Simulation summary

At the vdW-DF-cx level, Ir substituting for Pt (4-fold site) in Y2FePt3Ge4 in P-4m2 (1 in 12) (remark: doubtful: it includes the strain energy of another functional's geometry) shows a substitutional energy of 0.25 eV.

At the HSE06 level, the neutral Zn_Te defect (site 3 of 3) in MgZn3SeTe3 in R3m, #160 (32-atom simulation cell, with respect to the elemental phases) (remark: doubtful: it includes the strain energy of another functional's geometry) shows a ΔEf of 4.06 eV.

According to r2SCAN+D4, the neutral V_N defect (site 3 of 8) in InGa5Al2N8 in P3m1, #156 (48-atom simulation cell, with respect to the elemental phases) has a ΔEf of 4.45 eV.

At the r²SCAN level, Ir substituting for Rh in TaNbMoRh in F-43m (1 in 8) shows an a-axis length of 6.382 Å, an average bond length at the dopant site (8 nearest neighbors) of 2.764 Å and a volume change per atom of 0.040 %.